Computed values

Mg8AuGa2 (Immm); r2SCAN; field gradient Vzz (Au) -7.39 ×10²¹ V/m²; field gradient's asymmetry (Au) 0.63; quadrupole coupling size (Au) 97.7 MHz; highest NQR line (Au) 52.0 MHz
Ti2PtAl (Immm); r2SCAN; field gradient Vzz (Pt) -21.0 ×10²¹ V/m²; field gradient's asymmetry (Pt) 0.92
TiVAu (P4/nmm); r2SCAN + SOC; magnetic anisotropy constant -2.06 MJ/m³; magnetic anisotropy energy -0.62 meV per magnetic atom
α-V2O5 (Pmmn), Mo on V's site, in the growth that favours it most; r2SCAN+rVV10 with HSE06 band edges (remark: further charges may be stable); formation energy with Fermi level at valence band top (charge +1) -2.27 eV; formation energy with Fermi level at valence band top (charge 0) 0.45 eV
AlSnSbO6 (P-31c), Mn replacing Sn (MnSn), in the growth that favours it most; r2SCAN with HSE06 band edges (remark: further charges may be stable); formation energy with Fermi level at valence band top (charge +1) 0.63 eV; formation energy with Fermi level at valence band top (charge 0) 1.52 eV
Fr2NaAu2 (C2/c); r2SCAN; field gradient Vzz (Au) -14.8 ×10²¹ V/m²; field gradient's asymmetry (Au) 0.62; quadrupole coupling size (Au) 195 MHz; highest NQR line (Au) 104 MHz
Ag (001) on a KBr (001) substrate; r2SCAN+rVV10; spacing 3.04 Å
GdZrSb (I4/mmm); PBEsol; resistivity at 300 K (a) 37 μΩ cm; resistivity at 300 K (c) 81 μΩ cm
Ti12AuIn3 (P4/mmm), 197Au Mössbauer parameters; r2SCAN; quadrupole splitting (Au) 0.25 mm/s; field gradient Vzz (Au) 2.34 ×10²¹ V/m²; field gradient's asymmetry (Au) 0.00
ZnTi(BO3)2 (P21/c), Nb on Ti's site; r2SCAN with HSE06 band edges (remark: further charges may be stable); transition level above valence band (+1/0) 3.51 eV; transition level below conduction band (+1/0) 0.87 eV
Cr2PtN (Pmmn); r2SCAN + SOC; magnetic anisotropy constant 4.95 MJ/m³; magnetic anisotropy energy 0.72 meV per magnetic atom
Nb9O21(PO4) (I-4), Ta on Nb's site, site 2a at 0 0 0, in the growth that favours it most; r2SCAN with HSE06 band edges (remark: By its imaginary polar vibration the perfect crystal would distort at 0 K, and these numbers are for the undistorted form); formation energy with Fermi level at valence band top (charge 0) -0.10 eV